DFT results

## the reaction AlH(N(CH3)2)* → AlH* + N(CH3)2* on Mo(110)
harmonic transition-state theory on optB88-vdW//rev-vdW-DF2 results
remark: the same calculation in rev-vdW-DF2 missed its lab check on barriers; the barrier may be far too high, as the path may not begin at the reactant's lowest pose
log10 of the backward rate constant in site⁻¹ s⁻¹ at 300 °C and unit coverages: 7.6

## CH2NH2* → CHNH2* + H* on the Si-terminated (10-11) surface of hexagonal MoSi2
harmonic transition-state theory on rev-vdW-DF2 results
remark: this method missed its lab check on barriers
log10 of the backward rate constant in site⁻¹ s⁻¹ at 300 °C and unit coverages: 7.5